First-principles data

We ran DFT (LDA) on CoNi3Se4 (space group P-43m) and found that its lowest optical phonon at the zone centre (negative if imaginary) is 89.95 cm⁻¹.
We ran PET-MAD-S 1.6 (machine-learned potential) on HgS3TeZn3 (space group R3m) and found that its lowest optical phonon at the zone centre (negative if imaginary) is 18.47 cm⁻¹.
When SiSn (space group P63mc) ((0001) biaxial strain, ε = +2%) is calculated with GFN1-xTB (tight binding), the lowest optical phonon at the zone centre (negative if imaginary) is 23.95 cm⁻¹.
When Co2PtNi9 (space group P4/mmm) is calculated with MACE-MPA-0 (machine-learned potential), the lowest optical phonon at the zone centre (negative if imaginary) is 92.61 cm⁻¹.
We ran PET-OMat-S (machine-learned potential) on Bi3Mn4 (space group C2/m) and found that its lowest optical phonon at the zone centre (negative if imaginary) is 38.80 cm⁻¹.
When IrPt4Ni3 (space group I4/mmm) is calculated with MACE-MPA-0 (machine-learned potential), the lowest optical phonon at the zone centre (negative if imaginary) is 80.47 cm⁻¹.
We ran DFT-HSE06 on SrNi2Ga2 (space group Fddd) and found that its lowest optical phonon at the zone centre (negative if imaginary) is 45.33 cm⁻¹.
We ran r2SCAN+D3(BJ) on C7H13Cl2N (space group P212121) (pressure: 0.5 GPa) and found that its lowest optical phonon at the zone centre (negative if imaginary) is 31.38 cm⁻¹.
When MgTiO3 (space group P4mm) is calculated with MACE-MPA-0 (machine-learned potential), the lowest optical phonon at the zone centre (negative if imaginary) is 114.1 cm⁻¹.
When GaInN2 (space group R-3m) is calculated with DFT-PBEsol, the lowest optical phonon at the zone centre (negative if imaginary) is 126.3 cm⁻¹.
We ran rVV10 on C6H4Br2O2Se (space group Pc) (pressure: 1.5 GPa) and found that its lowest optical phonon at the zone centre (negative if imaginary) is 30.25 cm⁻¹.
When AgGaZr (space group P63/mmc) is calculated with DFT-PBEsol, the lowest optical phonon at the zone centre (negative if imaginary) is 39.73 cm⁻¹.
We ran MACE-MPA-0 (machine-learned potential) on MnPd6Zn (space group P4/mmm) and found that its lowest optical phonon at the zone centre (negative if imaginary) is 86.53 cm⁻¹.
We ran MACE-MPA-0 (machine-learned potential) on B2Ir3Pu (space group P6/mmm) ((0001) plane strained biaxially by +2.4%, remaining dimensions unchanged) and found that its lowest optical phonon at the zone centre (negative if imaginary) is 65.02 cm⁻¹.
We ran DFT-HSE06 on GaHfNiPd (space group F-43m) and found that its lowest optical phonon at the zone centre (negative if imaginary) is 74.23 cm⁻¹.
We ran PET-OMat-S (machine-learned potential) on Ni2Ru3Y (space group P6/mmm) and found that its lowest optical phonon at the zone centre (negative if imaginary) is 83.57 cm⁻¹.